First-principles data

| compound | space group | case | theory | remark | result |
|---|---|---|---|---|---|
| LiMg₂InS₄ | P2/m | carriers: electrons, per-atom: 0.05 | r2SCAN | - | SC transition temperature (r2SCAN, electron-doped, 0.05 e⁻/atom) 0.1 K; superconducting Tc from an anisotropic r2SCAN calculation with 0.05 extra electrons/atom 0.1 K; r2SCAN electron-phonon coupling constant λ at a doping of 0.05 electrons per atom 0.30; r2SCAN logarithmically averaged phonon energy ħω_log with 0.05 added electrons per atom 24.0 meV |
| MgIr2S4 | Fd-3m | temperature: 800 | HSE06 | - | BTE-calculated κ_latt in the direction of easiest heat flow at 800 K (DFT-HSE06) 10.66 W m-1 K-1; mean phonon thermal conductivity κph at 800 K for isotopically pure material (Boltzmann transport, HSE06) 10.70 W m-1 K-1; fraction of the scattering of heat-carrying phonons arising from four-phonon (4ph) processes in an HSE06 Boltzmann transport calculation at 800 K 8.9 %; Λ50 at 800 K (phonon BTE, HSE06) 89.0 nm; κ_lat (a axis, 800 K, HSE06 BTE) 10.66 W m-1 K-1; HSE06-BTE κl ∥ b at 800 K 10.66 W m-1 K-1 |
| HgTi₂O₅ | P-1 | - | r2SCANh | - | theoretical energy gap 4.4 eV |
| stannite Cu₂HgGeS₄ | I-42m | - | Boltzmann equation in the hybrid HSE06 | - | coherence fraction κC/κL at 300 K (HSE06, BTE) 6.00 %; lattice thermal conductivity anisotropy ratio κ_max/κ_min at 300 K (BTE, HSE06) 1.58; lattice contribution to the thermal conductivity at 300 K, minimized over direction (Boltzmann equation, HSE06 hybrid functional) 1.50 W m-1 K-1; mode-averaged relative phonon linewidth ⟨Γ/ω⟩ (HSE06 + BTE, 300 K) 3.60 %; orientation-averaged phonon thermal conductivity at 300 K calculated with the HSE06 hybrid functional 2.1 W m-1 K-1 |
| LiIn₄AlSe₃S₅ | R3m | - | r2SCAN+rVV10 | - | shear modulus G 25 GPa; Young's modulus (Y) 66 GPa |
| Ba₂WO₄ | I4/mmm | - | r2SCAN, for the best-conducting or the mean polarisation | - | lowest plasmon energy for the electric field along the most conductive direction or averaged over directions 0.85 eV |
| NbMoO₅ | Cm | - | r2SCAN+U | - | atomic volume 14 Å³/atom |
| InNbMoTe₄ | Pbcm | - | HSE06 | - | theoretical energy gap 0.5 eV |
| Ir2P | Fm-3m | (110) surface | r2SCAN | - | surface energy γ 2.1 J/m^2 |
| (0001)-oriented TiSnCl₆ surface | R3 | - | r2SCAN+rVV10 | may be polar | surface energy γ 0.3 J/m^2 |
| cubic GeSe | - | - | r2SCAN+rVV10 | - | total magnetic moment per atom 0.0 Bohr magnetons per atom |
| SrNd₃Te₄ | R-3m | - | r2SCAN | - | lowest principal plasma energy 2.22 eV; intermediate principal plasma energy normalized to the largest 1; solar absorptance of a flat surface 50 %; visible light transmittance of a film 10 nm thick 86 %; plasmonic quality factor −ε1/ε2 at 633 nm 0.00; 633 nm reflectivity 20 % |
| (10-13)-oriented BaBeSi surface | P6₃/mmc | - | r2SCAN | - | surface energy γ 0.8 J/m^2 |
| TiV₃C₄ | R-3m | - | r2SCAN | - | E_f -0.6 eV/atom |
| monoclinic Ba₂TiO₄ | - | temperature: 300 | Boltzmann equation in the hybrid HSE06 | - | mean phonon thermal conductivity at 300 K from Boltzmann transport with the HSE06 hybrid functional 1.10 W m-1 K-1; lattice contribution to the thermal conductivity at 300 K, minimized over direction (Boltzmann equation, HSE06 hybrid functional) 0.96 W m-1 K-1; lattice thermal conductivity anisotropy ratio κ_max/κ_min at 300 K (BTE, HSE06) 1.39; mode-averaged relative phonon linewidth ⟨Γ/ω⟩ (HSE06 + BTE, 300 K) 5.74 %; coherence fraction κC/κL at 300 K (HSE06, BTE) 34.58 % |
| Mg₂BiN | P6₃/mmc | - | r2SCAN | - | atomic volume 18 Å³/atom |